Simulation summary

one C atom replacing Si in the vicinity of the SiO2/4H-SiC(1-100) interface (depth 0.3 Å on the 4H-SiC side of interface 2, 3C+1O coordination) was studied in r²SCAN (remark: one site in one model; includes a wider rearrangement of the stack; the same calculation in HSE06 missed its lab check), where its transition level above valence band of 4H-SiC (+2/0) equals 0.24 eV.